{"formula": "H-passivated Si(111) (one H per top Si) after 5.2 per nm² of H-to-Cl exchange", "case": "one impact of a neutral 25 eV Ar atom, θ = 0°, impact point 0.1 Å from the uppermost Si atom, impact parameter 0.10 Å to an H at +1.5 Å and 0.10 Å to an Si at 0 Å relative to the top, Ts = 0 K", "xc": "PBEsol on r2SCAN geometries", "remark": "not checked against measurements; one trajectory, not a mean", "net energy change of the relaxed slab plus any departed species at rest, relative to the pristine slab and the free projectile [eV]": 7.96}
{"formula": "α-cristobalite SiO2(101), 4.9 ≡Si–OH per nm²", "case": "one impact of a neutral 50 eV Ar atom, along the normal, straight-in line passing 0.60 Å from H (z = +0.1 Å) and 1.31 Å from O (z = −0.3 Å), z from the top, slab at 0 K", "xc": "RPBE on r2SCAN geometries", "remark": "not checked against measurements; a longer run might end differently; the slab is thin for this impact; one trajectory, not a mean", "ΔE_final of the relaxed Ar-holding slab and everything that left it, at rest, relative to the untouched slab plus free Ar [eV]": 7.42}
{"formula": "clean m-HfO2(-111)", "case": "one impact of a neutral 25 eV N atom, perpendicular impact, aimed 0.80 Å laterally from an O atom lying 1.2 Å beneath the top and 1.59 Å from a Hf atom 1.2 Å beneath the top, 0 K slab", "xc": "r2SCAN+rVV10 on r2SCAN geometries", "remark": "not checked against measurements; one trajectory, not a mean", "ΔE_final of the relaxed N-holding slab and everything that left it, at rest, relative to the untouched slab plus free N [eV]": -1.72}